Calculated properties

crystal  system  functional  remark  reaction energy of the ligand's uptake [eV]
bare α-Al2O3(0001)  reaction Al(CF3COO)2* + CF3COOH(g) → Al(CF3COO)3* + H* (on O) at a top Al atom (originally bonded to 3 O), 1.37 nm² cell  ωB97M-V//r2SCAN+rVV10  not checked against measurements; a state may be metastable  -2.41
clean bixbyite In₂O₃(111)  reaction InCl3(PEt3)* + PEt3(g) → InCl3(PEt3)2* at a top In atom (originally bonded to 5 O), cell area 1.78 nm²  ωB97M-V//r2SCAN+rVV10  not checked against measurements; a state may be metastable  -0.97
α-AlF3(01-12) at its fivefold site  reaction AlH2* + F* + H2(g) → AlH3* + HF(g) at a top Al atom (originally bonded to 5 F), 1.92 nm² cell  ωB97M-V//r2SCAN+rVV10  not checked against measurements  2.30
chlorinated monoclinic HfO₂(-111) surface at a Cl coverage of 9.2 nm⁻²  reaction Hf* + NH3(g) → Hf(NH3)* at a top Hf atom (originally bonded to 4 O and 3 Cl), cell area 1.31 nm²  HSE06-D3(BJ)//r2SCAN+rVV10  not checked against measurements; includes the strain of a crowded layer; may include a rearrangement of the surface  -1.35